Computed values

MoO₂Cl₂* + Si* → MoO₂Cl* + SiCl* step on the (110) surface of Mo
functional: rev-vdW-DF2
remark: this method missed its lab check; only an estimate, as no saddle converged
activation energy relative to the separately adsorbed reactants: 1.43 eV

the reaction H2* + F* → HF* + H* on Ru(0001) precovered with 5.9 I per nm², 1.02 nm² cell
functional: r²SCAN+rVV10//rev-vdW-DF2
remark: the same calculation in rev-vdW-DF2 missed its lab check on clean surfaces' barriers; the barrier may be too high, as the path starts above the reactants' lowest state
activation energy relative to the separately adsorbed reactants: 1.03 eV
reverse activation barrier from the separately adsorbed products: 0.76 eV
ΔE_a,app (covered − clean), with gas-phase reference states: 0.54 eV

the reaction Rh(CH2CHCHCH2)(Cp)* + H* → Rh(CH2CHCHCH2)* + CpH* on Rh(111)
functional: rev-vdW-DF2
remark: this method missed its lab check; the saddle is only one stage's, and another may be higher; a lower path, on which other bonds change too, may exist; DFT didn't follow the whole path
activation energy relative to the separately adsorbed reactants: 1.48 eV

Ir(C₂H₅)Cl₂* + H* → IrCl₂* + C₂H₆* step on the (111) surface of Ir
functional: optB88-vdW//rev-vdW-DF2
remark: the same calculation in rev-vdW-DF2 missed its lab check
activation energy relative to the separately adsorbed reactants: 0.69 eV

the reaction CHNC* + O* → CNC* + OH* on Co(0001)
functional: optB88-vdW//rev-vdW-DF2
remark: the same calculation in rev-vdW-DF2 missed its lab check
activation energy relative to the separately adsorbed reactants: 1.33 eV